a calculation of Eu²⁺'s light (r2SCAN+U ΔSCF and a learned potential's force constants) predicts that SrSiF6 (R-3m) has an emission linewidth of Eu²⁺ at T = 300 K of 279 meV.
r2SCAN+U ΔSCF (by force constants at a structure that a learned potential relaxed and DFT didn't) predicts that NaLiMgSe2 (P3m1) has an emission linewidth of Eu²⁺ at T = 300 K of 179 meV.
a calculation of Eu²⁺'s light (r2SCAN+U ΔSCF and a learned potential's force constants) gives NaLiH2 (R-3m) an emission linewidth of Eu²⁺ at T = 300 K of 352 meV.